DFT results

At the DFT-r2SCAN level, the YbTlS<sub>2</sub> (0001) surface in R-3m (terminated by half a layer of Tl, with S beneath) shows a work function of 4.71 eV.